{"formula": "Cd2MgO3", "sg": "Cmc2_1", "case": "Ag substituting for Cd, 1 out of 12", "xc": "DFT-PBEsol", "net magnetic moment of the simulation cell (spin only) [μ_B]": 1, "largest local magnetic moment (spin contribution) [μ_B]": 0.342}
{"formula": "LiNbO3-type ZnTiO3", "sg": "R3c", "case": "Ir substituting for Ti, 1 in 8", "xc": "r²SCAN+rVV10", "net magnetic moment of the simulation cell (spin only) [μ_B]": 1}